When chalcopyrite CuGaS2 (-1% [110] uniaxial strain) is calculated with PBEsol+D3, the orientationally averaged effective hole mass (harmonic average) is 0.367 m0. Measurements on unstrained CuGaS2 (chalcopyrite, I-42d) find a hole mass of 0.69 m_e.
When KSnH [P21/m] is calculated with BEEF-vdW, the orientationally averaged effective hole mass (harmonic average) is 0.329 m0, the G_Hill is 8.62 GPa, the isotropic Young's modulus in the Voigt–Reuss–Hill (VRH) scheme is 21.57 GPa, the Poisson's ratio (Hill) is 0.251 and the longitudinal acoustic velocity (polycrystalline average) is 2.949 km/s.
When S [P3221] (+4.5% biaxial strain in the (11-20) plane, other dimensions held) is calculated with rev-vdW-DF2 (remark: doubtful: it relaxed to a cell whose proportions differ from the given one's by over 8%), the orientationally averaged effective hole mass (harmonic average) is 1.377 m0, the E_strain is 21.41 meV atom⁻¹ and the mean biaxial stress (tension positive) is 2.972 GPa.
When Sr2CaB6O12 [R-3] is calculated with WC, the orientationally averaged effective hole mass (harmonic average) is 2.715 m0.
When K3RbHgP2 [R3m] is calculated with r²SCAN (remark: doubtful), the orientationally averaged effective hole mass (harmonic average) is 2.279 m0.
When C7H3F2As [P21/m] (at 2 gigapascals) is calculated with TASK (remark: doubtful), the orientationally averaged effective hole mass (harmonic average) is 2.277 m0.
When C2H4N2Te2 [P21/c] is calculated with rVV10 (remark: doubtful), the orientationally averaged effective hole mass (harmonic average) is 0.933 m0.
When KTlO [C2/m] (+0.8% uniaxial strain along [100]) is calculated with N12, the orientationally averaged effective hole mass (harmonic average) is 1.721 m0.
When C10H6Se2 [P-1] is calculated with r2SCAN+D3(BJ)+SOC, the orientationally averaged effective hole mass (harmonic average) is 2.558 m0.
When Mg2Cd5STe6 [Cm] (-1% [010] uniaxial strain) is calculated with PBEsol, the orientationally averaged effective hole mass (harmonic average) is 0.401 m0, the E_strain is 0.451 meV atom⁻¹ and the uniaxial stress (tension positive) is -0.406 GPa.
When AgGaCl4 [P-1] is calculated with rev-vdW-DF2 (remark: doubtful), the orientationally averaged effective hole mass (harmonic average) is 5.005 m0.
We ran GLLB-SC on Al3GaSe6 [Cm] (-1.5% biaxial strain in the (001) plane) and found that its orientationally averaged effective hole mass (harmonic average) is 0.507 m0.
We ran WC on CaTiF6 [Fm-3m] (biaxially strained by -1% in the (001) plane) (remark: doubtful) and found that its orientationally averaged effective hole mass (harmonic average) is 4.707 m0.
We ran rVV10 on C9H5N [P-1] (+1.5% biaxial strain parallel to (001), zero out-of-plane strain) and found that its orientationally averaged effective hole mass (harmonic average) is 2.736 m0, its E_strain is 0.360 meV atom⁻¹ and its mean biaxial stress (tension positive) is 0.324 GPa.
When CS14 [R-3m] is calculated with LDA, the orientationally averaged effective hole mass (harmonic average) is 3.100 m0.
When KNbO3 [Pm-3m] (at 12 gigapascals) is calculated with LAK (remark: doubtful), the orientationally averaged effective hole mass (harmonic average) is 1.511 m0.
When NaHg2GaSe3S [Cm] is calculated with PBEsol, the orientationally averaged effective hole mass (harmonic average) is 0.175 m0.
We ran LDA on CaPbTl2Se2Cl2 [R3m] and found that its orientationally averaged effective hole mass (harmonic average) is 0.409 m0.
When La2Sn2O7 [Fd-3m] (-1% uniaxial strain along [001]) is calculated with r²SCAN, the orientationally averaged effective hole mass (harmonic average) is 1.021 m0, the E_strain is 0.898 meV atom⁻¹ and the uniaxial stress (tension positive) is -2.040 GPa.
When PtSe2O8 [C2/m] is calculated with TM, the orientationally averaged effective hole mass (harmonic average) is 2.786 m0.
When CsK2InBr4 [I4/mmm] (at 1 GPa) is calculated with GLLB-SC, the orientationally averaged effective hole mass (harmonic average) is 0.500 m0.
When MgC2 [C2/m] is calculated with r²SCAN, the orientationally averaged effective hole mass (harmonic average) is 1.457 m0.
We ran r2SCAN+rVV10 on Tl2HfBr5I [I4mm] and found that its orientationally averaged effective hole mass (harmonic average) is 0.793 m0 and its median optical transition energy is 6.242 eV.
When CoSeCl [C2/m] is calculated with rVV10 (remark: doubtful), the orientationally averaged effective hole mass (harmonic average) is 1.831 m0.
When Mg2Al2Se5 [P-3m1] (+1.5% [1-100]/[0001] shear strain) is calculated with r²SCAN, the orientationally averaged effective hole mass (harmonic average) is 0.698 m0.
We ran HLE16 on TiNiGe half-Heusler and found that its orientationally averaged effective hole mass (harmonic average) is 1.076 m0.
We ran optB88-vdW on C10H6Cl2N2S2 [P-1] (at 3 gigapascals) and found that its orientationally averaged effective hole mass (harmonic average) is 4.240 m0.
When C4H6S2 [Fdd2] is calculated with rVV10 (remark: doubtful), the orientationally averaged effective hole mass (harmonic average) is 4.704 m0.
When HfAl2F8 [C2/m] (+2% biaxial strain parallel to (010), zero out-of-plane strain) is calculated with GLLB-SC (remark: doubtful), the orientationally averaged effective hole mass (harmonic average) is 2.649 m0.
We ran BLYP on corundum-type In2O3 [R-3c] (-4.5% uniaxial strain along [1-100], other dimensions held) (remark: doubtful) and found that its orientationally averaged effective hole mass (harmonic average) is 1.393 m0.
We ran r²SCAN on Ba2Ag2ZrSe4S [Cm] and found that its orientationally averaged effective hole mass (harmonic average) is 0.410 m0.
When α-NiMoO4 (biaxially strained by +0.8% in the (100) plane) is calculated with PBEsol (remark: doubtful), the orientationally averaged effective hole mass (harmonic average) is 3.414 m0.